Ti2VO5 (C2/c, monoclinic) by PET-OMat corrected by r²SCAN => maximum minus minimum axial CTE (300–1200 K, MD with a DFT-corrected MLIP) 3.5 10⁻⁶/K, abs(mean α_L) over 300–1200 K 8.7 10⁻⁶/K